DFT results

According to r2SCAN+U, Ba2Sr2La2Cu6O13 (space group Fmm2, orthorhombic) has a per-atom electron population of the occupied Ba(5p) states of 5.9, a mean energy of the filled barium 5p states measured from the valence band edge of -11.17 eV, a per-atom electron population of the occupied La(5d) states of 1.2, a mean energy of the filled lanthanum 5d states measured from the valence band edge of -3.00 eV, a per-atom electron population of the occupied La(4f) states of 0.3 and a mean energy of the filled lanthanum 4f states measured from the valence band edge of -1.77 eV.
According to r2SCAN, V2ReRu intermetallic (space group P4/mmm, tetragonal) has a per-atom electron population of the occupied V(3d) states of 3.8, a barycentre of the filled part of the V 3d band referenced to the Fermi energy of -2.80 eV, a per-atom electron population of the occupied Re(5d) states of 6.0, a barycentre of the filled part of the Re 5d band referenced to the Fermi energy of -3.38 eV, a per-atom electron population of the occupied Ru(4d) states of 7.3 and a barycentre of the filled part of the Ru 4d band referenced to the Fermi energy of -3.46 eV.